Simulation summary

Task: estimate the DFT (r2SCAN) result for Ba1 O6 Pu1 Sr1 in P312, No. 149.
Answer: ΔE_hull 162 meV per atom, cohesion energy 5.24 eV/atom, crystallographic density Dx 5.67 g cm⁻³ and ΔEf with SOC -2.648 eV/atom

Q: What does DFT (r2SCAN) give for Cr2 Dy1 Si2 in I4/mmm, No. 139?
A: The interband imaginary permittivity ε″ at 3 eV is 18 and the interband imaginary permittivity ε″ at 5 eV is 7.4.